DFT results

Sc5GeTe4 [I4/m], (100) surface, 18.2 Å film by HSE (remark: doubtful: it includes the strain energy of another functional's geometry) => surface energy σ 0.78 J/m2
CrCo5 (010) [Cm], slab thickness = 4.9 Å by optB88-vdW (remark: doubtful: it includes the strain energy of another functional's geometry) => surface energy σ 3.12 J/m2
MnSb2O6 (11-20) [P-31m], slab thickness = 7.8 Å by r²SCAN => surface energy σ 1.49 J/m2
SrLa3Zn2 (101) [P4/mmm], slab thickness = 14.5 Å by GGA-PBEsol => surface energy σ 0.86 J/m2
Rh4NiSi2 (0001) [R-3m], slab thickness = 13.1 Å by r²SCAN (remark: doubtful: the reference from which the result counts may be unsound) => surface energy σ 1.85 J/m2
AlSnS2 [R-3m], (11-20) surface, 8.6 Å film by BLYP (remark: doubtful: it includes the strain energy of another functional's geometry) => surface energy σ 0.19 J/m2
Y2Sc2CSb2 (100) [I4/mmm], slab thickness = 11.1 Å by HSEsol (remark: doubtful: it includes the strain energy of another functional's geometry) => surface energy σ 1.20 J/m2
HfCoSi (010) [Pnma], slab thickness = 9.5 Å by PET-OMat-S (machine-learned potential) => surface energy σ 2.36 J/m2
In3AlN3P (11-20) [P3m1], slab thickness = 3.5 Å by r²SCAN => surface energy σ 0.58 J/m2
Ta3Mo2Fe (110) [P4/mmm], slab thickness = 8.9 Å by HSE (remark: doubtful: it includes the strain energy of another functional's geometry) => surface energy σ 2.84 J/m2
LaZnNiGe2 [I-4m2], (100) surface, 8.3 Å film by HSE (remark: doubtful: it includes the strain energy of another functional's geometry) => surface energy σ 1.32 J/m2
Yb3Co [Pnma], (100) surface, 3.6 Å film by r²SCAN+SOC => surface energy σ 0.57 J/m2
MgPtAs (110) [F-43m], slab thickness = 6.4 Å by HSE (remark: doubtful: it includes the strain energy of another functional's geometry) => surface energy σ 1.00 J/m2
SrTiO3 [P21/m], (100) surface, 21.5 Å film by LDA+U (remark: doubtful: it includes the strain energy of another functional's geometry) => surface energy σ 1.03 J/m2
MgZr3Pt2PdAl2 [Amm2], (010) surface, 6.2 Å film by r²SCAN+SOC => surface energy σ 2.16 J/m2
YZr2N3 (001) [I4/mmm], slab thickness = 7.0 Å by optB86b-vdW (remark: doubtful: it includes the strain energy of another functional's geometry) => surface energy σ 1.93 J/m2
Y2Au [Pnma], (001) surface, 13.3 Å film by r²SCAN => surface energy σ 1.17 J/m2
Ta2Nb2Ru (101) [I4/mmm], slab thickness = 9.4 Å by HISS (remark: doubtful: it includes the strain energy of another functional's geometry) => surface energy σ 3.14 J/m2
Li2TlAsS4 (100) [I-42m], slab thickness = 6.6 Å by HSE12+SOC (remark: doubtful: it includes the strain energy of another functional's geometry) => surface energy σ 0.23 J/m2
TiPt2Zn2 [C2/m], (001) surface, 8.8 Å film by r²SCAN => surface energy σ 1.45 J/m2
Cd2In2O5 [R3m], (11-20) surface, 7.1 Å film by GGA-PBEsol => surface energy σ 0.84 J/m2
LaBi2Sb2 [Cmcm], (110) surface, 8.8 Å film by LDA (remark: doubtful: it includes the strain energy of another functional's geometry) => surface energy σ 0.64 J/m2
RbLiRhF6 (11-20) [P312], slab thickness = 7.9 Å by r²SCAN+rVV10 => surface energy σ 0.89 J/m2
KBiSTe (11-20) [R3m], slab thickness = 4.3 Å by HSE => surface energy σ 0.16 J/m2